compound	system	functional	remark	C_Q(⁷¹Ga) [MHz]
amorphous InGaZnO4 of low density (4.75 g/cm³)	Ga atom (bonded to 4 O; 3.99 Å from the defect) at an O vacancy (charge +2; the missing O was bonded to 3 In and 1 Ga; nearest metals In at 2.4 Å, In at 2.6 Å, Ga at 2.7 Å, In at 3.0 Å and Zn at 3.6 Å)	LAK on r2SCAN geometries	such values missed their lab check; a learned potential made the glass; the structure isn't a minimum in HSE06; includes a lasting rearrangement of the glass	-25.2